DFT results

RbRhTe2 (R-3m)
functional: PBEsol
single-crystal elastic constant C13: 27.43 GPa
single-crystal elastic constant C33: 53.33 GPa
single-crystal elastic constant C44: 21.93 GPa
VRH Poisson's ratio: 0.276
isotropic aggregate VP: 3.462 km s⁻¹
transverse wave speed cT in a polycrystalline solid: 1.925 km s⁻¹

Mg5STe4 (I-4m2)
functional: PBEsol
single-crystal elastic constant C13: 34.88 GPa
single-crystal elastic constant C33: 42.88 GPa
single-crystal elastic constant C44: 17.14 GPa
VRH Poisson's ratio: 0.360
isotropic aggregate VP: 3.950 km s⁻¹
transverse wave speed cT in a polycrystalline solid: 1.848 km s⁻¹

AuV (P4/nmm)
functional: PBEsol
single-crystal elastic constant C13: 171.8 GPa
single-crystal elastic constant C33: 229.5 GPa
single-crystal elastic constant C44: 64.59 GPa
maximum spin magnetic moment on a single atom: 0.357 μ_B
isotropically averaged Drude plasma energy: 4.264 eV
unscreened plasma energy in the basal plane: 4.678 eV

Cu3Fe2 (I4/mmm)
functional: PBEsol
single-crystal elastic constant C13: 153.5 GPa
single-crystal elastic constant C33: 230.9 GPa
single-crystal elastic constant C44: 111.7 GPa
maximum spin magnetic moment on a single atom: 2.526 μ_B
VRH Poisson's ratio: 0.330
isotropic aggregate VP: 5.388 km s⁻¹

PdAuAgCu (I-4m2)
functional: PBEsol
single-crystal elastic constant C13: 150.8 GPa
single-crystal elastic constant C33: 191.0 GPa
single-crystal elastic constant C44: 69.17 GPa
VRH Poisson's ratio: 0.383
isotropic aggregate VP: 4.085 km s⁻¹
transverse wave speed cT in a polycrystalline solid: 1.777 km s⁻¹

WTaMoRu (P4mm)
functional: PBEsol
single-crystal elastic constant C13: 195.1 GPa
single-crystal elastic constant C33: 451.2 GPa
single-crystal elastic constant C44: 120.3 GPa
isotropically averaged Drude plasma energy: 4.140 eV
unscreened plasma energy in the basal plane: 4.285 eV
Drude plasma energy ħω_p along the c axis: 3.834 eV

AgSrO2 (P4/mmm)
functional: PBEsol
single-crystal elastic constant C13: 29.97 GPa
single-crystal elastic constant C33: 139.0 GPa
single-crystal elastic constant C44: 28.30 GPa
VRH Poisson's ratio: 0.285
isotropic aggregate VP: 5.233 km s⁻¹
transverse wave speed cT in a polycrystalline solid: 2.869 km s⁻¹

AuAlS2 (P63/mmc)
functional: PBEsol
single-crystal elastic constant C13: 55.58 GPa
single-crystal elastic constant C33: 352.0 GPa
single-crystal elastic constant C44: 12.38 GPa
VRH Poisson's ratio: 0.338

Sc2SSe2 (R-3m)
functional: LDA
single-crystal elastic constant C13: 13.60 GPa
single-crystal elastic constant C33: 53.87 GPa
single-crystal elastic constant C44: 12.93 GPa
VRH Poisson's ratio: 0.241

KLi2As (R-3m)
functional: PBEsol
single-crystal elastic constant C13: 0.93 GPa
single-crystal elastic constant C33: 30.92 GPa
single-crystal elastic constant C44: 6.62 GPa
VRH Poisson's ratio: 0.199
isotropic aggregate VP: 4.298 km s⁻¹
transverse wave speed cT in a polycrystalline solid: 2.635 km s⁻¹

Ag2AuIn (P4/mmm)
functional: PBEsol
single-crystal elastic constant C13: 95.77 GPa
single-crystal elastic constant C33: 135.0 GPa
single-crystal elastic constant C44: 34.02 GPa
VRH Poisson's ratio: 0.399

RhSrO6I (P312)
functional: PBEsol
single-crystal elastic constant C13: 57.96 GPa
single-crystal elastic constant C33: 110.3 GPa
single-crystal elastic constant C44: 42.18 GPa
VRH Poisson's ratio: 0.304
isotropic aggregate VP: 5.466 km s⁻¹
transverse wave speed cT in a polycrystalline solid: 2.899 km s⁻¹

NiRu2 (P-3m1)
functional: PBEsol
single-crystal elastic constant C13: 141.1 GPa
single-crystal elastic constant C33: 549.9 GPa
single-crystal elastic constant C44: 121.3 GPa
isotropically averaged Drude plasma energy: 7.427 eV
unscreened plasma energy in the basal plane: 8.022 eV
Drude plasma energy ħω_p along the c axis: 6.064 eV

PdPtRu2 (P4/mmm)
functional: PBEsol
single-crystal elastic constant C13: 232.2 GPa
single-crystal elastic constant C33: 416.5 GPa
single-crystal elastic constant C44: 195.3 GPa
VRH Poisson's ratio: 0.289
isotropic aggregate VP: 5.714 km s⁻¹
transverse wave speed cT in a polycrystalline solid: 3.112 km s⁻¹

Zn7HgS6Se2 (P3m1)
functional: PBEsol
single-crystal elastic constant C13: 44.50 GPa
single-crystal elastic constant C33: 136.3 GPa
single-crystal elastic constant C44: 24.96 GPa
VRH Poisson's ratio: 0.319
isotropic aggregate VP: 4.676 km s⁻¹
transverse wave speed cT in a polycrystalline solid: 2.410 km s⁻¹

BaIrNiGa (R3m)
functional: PBEsol
single-crystal elastic constant C13: 31.48 GPa
single-crystal elastic constant C33: 112.7 GPa
single-crystal elastic constant C44: 7.42 GPa
isotropically averaged Drude plasma energy: 2.215 eV
unscreened plasma energy in the basal plane: 2.582 eV
Drude plasma energy ħω_p along the c axis: 1.176 eV